Simulation summary

A neutral Se vacancy (site 1 of 4) in a sheet of Sn3GeS4Se4 (36-atom cell, from the pure elements) was studied in PET-MAD-S 1.6 (machine-learned potential), where its defect formation energy equals 0.93 eV.

A neutral cobalt vacancy (V_Co) in hexagonal FeCo3Ni3 in P6_3/m, #176 (28-atom cell, chemical potentials of the pure elements) was studied in MACE-MPA-0 (machine-learned potential), where its defect formation energy equals 1.64 eV.

Within hybrid DFT (HSE06), a neutral gallium vacancy (V_Ga) (next to 8 Ga and 4 Hf) in tetragonal HfZrGa6 in P4/mmm, #123 (32-atom cell, chemical potentials of the pure elements) (remark: doubtful: it includes the strain energy of another functional's geometry) is found to have a defect formation energy of 0.14 eV.

A neutral bromine-on-iodine antisite defect (Br_I) in tetragonal Ag4Br3I in I-42m, #121 (32-atom cell, chemical potentials of the pure elements) was studied in hybrid DFT (HSE06) (remark: doubtful: it includes the strain energy of another functional's geometry), where its defect formation energy equals -0.19 eV.

A neutral copper-on-indium antisite defect (Cu_In) in hexagonal CuIn in P6_3/mmc, #194 (24-atom supercell, Cu-rich conditions) was studied in DFT (r2SCAN) (remark: doubtful), where its defect formation energy equals 0.46 eV.

Within vdW-DF2, neutral interstitial hydrogen (H_i) in tetragonal Mg8LaZn4 in I4/mmm, #139 (52-atom cell, chemical potentials of the pure elements) (remark: doubtful: it includes the strain energy of another functional's geometry) is found to have a defect formation energy of -0.20 eV.

A neutral In vacancy (site 6 of 8) in In8P4As3Sb in Cm (32-atom cell, from the pure elements) was studied in DFT-PBEsol (remark: doubtful), where its defect formation energy equals 3.26 eV.

The neutral tin self-interstitial (Sn_i) in tetragonal Ba2Mg4Sn3Sb in P-4m2, #115 (40-atom cell, chemical potentials of the pure elements) was studied in hybrid DFT (HSE06) (remark: doubtful: it includes the strain energy of another functional's geometry), where its defect formation energy equals 2.51 eV.